Computed values

Formula & Symmetry & Method & d ln M/d ln V & Bulk modulus of elasticity [GPa] \\
\hline
Ba1 Ca2 Cu1 Sr1 & P4/mmm, No. 123 & r2SCAN & 0.14 & 18.4 \\
Cr1 Mn3 Nb2 & R3̄m, No. 166 & r2SCAN & 2.74 & 131 \\
Co1 Ge2 Ti6 & P6̄2m, No. 189 & r2SCAN & 6.19 & 138 \\
Fe1 Ni1 Y2 & Amm2, No. 38 & r2SCAN & 0.73 & 69.0 \\
Pd2 Sc3 & P4/mmm, No. 123 & r2SCAN & -0.48 & 95.3 \\
Co1 Ge1 Rh1 V1 & I4̄m2, No. 119 & r2SCAN & 3.66 & 213 \\
Au1 Ti1 V1 & P4/nmm, No. 129 & r2SCAN & 2.86 & 130 \\
Ti5Ge3 & I4/mcm & r2SCAN & 3.14 & 132 \\
Mn1 Mo1 Si2 Y1 & I4̄m2, No. 119 & r2SCAN & 1.09 & 127 \\
Co1 Mg1 Zn1 & Imma, No. 74 & r2SCAN & 1.00 & 94.0 \\
Au1 Mo1 V2 & P4/mmm, No. 123 & r2SCAN & 2.76 & 186 \\
Ru6 Sn1 Y12 & Im3̄, No. 204 & r2SCAN & 5.30 & 63.4 \\
MnAl5 & P-62m & r2SCAN & 2.21 & 80.6 \\
Fe3Ir4 & I4/mmm & r2SCAN & 0.92 & 252 \\
Mn2 Ru1 & P6₃/mmc, No. 194 & r2SCAN & 1.80 & 135 \\